Simulation summary

Crystal & Space group & Functional & Formation energy [eV per atom] \\
\hline
In$_3$RhMgSc & Pmma, #51 & r²SCAN & -0.48 \\
CoMn$_3$Hf$_2$ & R-3m, #166 & r²SCAN & -0.21 \\
AlCa$_{11}$P$_9$ & Iba2, #45 & r²SCAN & -1.33 \\
FrLi2I3 & P-4m2 & r2SCAN+rVV10 & -1.48 \\
Sn$_4$Mg$_2$Sr$_3$ & C2/m, #12 & r²SCAN & -0.63 \\
orthorhombic Sn2ScMnTe5 & #36 & r2SCAN+rVV10 & -0.59 \\
CoAcKO$_4$ & P2$_1$/m, #11 & r2SCAN+U & -2.10 \\
GaZr$_2$C MAX phase & - & r²SCAN & -0.83 \\
MgOsO4 & Cmmm & r²SCAN & -1.73 \\
TbPm$_2$K$_3$Te$_6$ & C2/m, #12 & r2SCAN+rVV10 & -1.67 \\
NbTaSn$_2$Se$_4$ & P-6m2, #187 & r²SCAN & -0.72 \\
In$_3$O$_7$P & R3m, #160 & r²SCAN & -2.00 \\
TlMnCrSe3 & P21/m & r²SCAN & -0.79 \\
tetragonal BaCaMo2O8 & I-4m2 & r²SCAN & -2.67 \\
MgIn2 & P2/m & r²SCAN & -0.09 \\
C9H16O5Si2 & C2/c & r2SCAN+rVV10 & -0.58 \\
Tl$_2$Rb$_3$I$_5$ & C2/m, #12 & r2SCAN+rVV10 & -1.30 \\
Tl$_5$SbSe$_4$ & C2/m, #12 & r2SCAN+rVV10 & -0.39 \\
FeGe$_2$ & Fm-3m, #225 & r²SCAN & 0.21 \\
SnCeNa & P6$_3$/mmc, #194 & r²SCAN & -0.58 \\
Np$_2$MnCl$_8$ & C2/m, #12 & r2SCAN+U+rVV10 & -2.18 \\
Cs2AgRhBr6 & Fm-3m & r2SCAN+rVV10 & -1.16 \\
Co6GeB2 & Immm & r²SCAN & -0.09 \\
Y3(BO3)S3 & P-1 & r²SCAN & -2.88 \\